Formula & Space group & Theory & Remark & Mixing energy relative to In$_{6}$N$_{3}$PAs$_{2}$ and Ga$_{6}$N$_{3}$PAs$_{2}$ in the P31m structure [meV/atom] \\
\hline
InGa5N3PAs2 & Cm & DFT-HSE06 & doubtful: it includes the strain energy of another functional's geometry & 72.60 \\